* LaIrSiP [P4/nmm, No. 129]: DFT (PBEsol) atomic volume 19.4 Å^3/atom
* Ti₃Zn₂Ga [P4/mmm, No. 123], (001)-plane biaxial strain: +1.5%: AM05 atomic volume 15.1 Å^3/atom
* Y₂Pt₂Cu [Immm, No. 71]: BEEF-vdW atomic volume 20.7 Å^3/atom
* Rb₂KInIBr₃ [Pm, No. 6]: r2SCAN meta-GGA atomic volume 41.0 Å^3/atom